Rh6CaAs4 (P-6m2), Zn-on-As substitution (9-fold site), 1-in-12 replacement | SG4 | density of states within about 0.4 eV of the Fermi level 0.489 states/eV per atom
ZrHf2C2 (R-3m), N-on-C substitution, 1-in-14 replacement | optB86b-vdW | density of states within about 0.4 eV of the Fermi level 0.499 states/eV per atom
Ru2Ca2BC (P4mm) | HSE06 | density of states within about 0.4 eV of the Fermi level 0.339 states/eV per atom | shear modulus (Hill average) 42.40 GPa | Young's modulus (Hill average) 103.9 GPa | energy of mixing from CaRuB and CaRuC in the P4/nmm structure -15.77 meV/atom | longitudinal speed of sound in a polycrystal 5.375 km/s | transverse speed of sound in a polycrystal 3.200 km/s
SnSi5CGe5 (Pmm2), neutral Sn vacancy, simulation box of 48 atoms | r2SCAN | density of states within about 0.4 eV of the Fermi level 0.099 states/eV per atom
Cr2Ru4BeSn (P4/mmm) | HSE06 | density of states within about 0.4 eV of the Fermi level 0.371 states/eV per atom | spin polarisation near the Fermi level 23.73 % | largest spin moment on one atom 3.019 μB
Cu5ZnO8 (I-4m2), Li substituting for Cu (4-fold site), 1 in 10 | r2SCAN | density of states within about 0.4 eV of the Fermi level 0.345 states/eV per atom | spin polarisation near the Fermi level 77.90 % | net spin moment of the cell 14 μB | largest spin moment on one atom 0.887 μB
fluorite-type Sn2Pt (Fm-3m) | WC | density of states within about 0.4 eV of the Fermi level 0.356 states/eV per atom
GaCu4Ca2Si3 (P-4m2), neutral antisite Ca on the Cu sublattice (site 1 of 3), simulation box of 30 atoms | LDA | density of states within about 0.4 eV of the Fermi level 0.392 states/eV per atom
Y2Mg6Ca (P-31m), neutral Mg self-interstitial, simulation box of 54 atoms | r2SCAN | density of states within about 0.4 eV of the Fermi level 0.783 states/eV per atom
VSi2 (I4/mmm), Sn substituting for Si, 1 in 18 | LDA | density of states within about 0.4 eV of the Fermi level 0.448 states/eV per atom
Nb2W2S7Se (P1), neutral Se-on-S antisite (site 5 of 7), 24-atom cell | vdW-DF-cx | density of states within about 0.4 eV of the Fermi level 0.492 states/eV per atom
Ta2W4Mo (R-3m), Re substituting for W (next to 3 Mo, 4 Ta and 7 W), 1 in 16 | PBEsol | density of states within about 0.4 eV of the Fermi level 0.404 states/eV per atom
SnAg3Se3 (R-3), neutral antisite Ag on the Sn sublattice, simulation box of 28 atoms | HSE06 | density of states within about 0.4 eV of the Fermi level 0.130 states/eV per atom
TiCo2Al2 (I4/mmm), Zr substituting for Ti, 1 in 5 | r2SCAN | density of states within about 0.4 eV of the Fermi level 0.726 states/eV per atom | spin polarisation near the Fermi level -43.15 % | net spin moment of the cell 18.52 μB | largest spin moment on one atom 1.630 μB
Y4AsTe3 (Cmmm) | HSE06 | density of states within about 0.4 eV of the Fermi level 0.376 states/eV per atom
Mo2CaO4 (Cmcm), neutral Mo vacancy, simulation box of 42 atoms | AM05 | density of states within about 0.4 eV of the Fermi level 0.376 states/eV per atom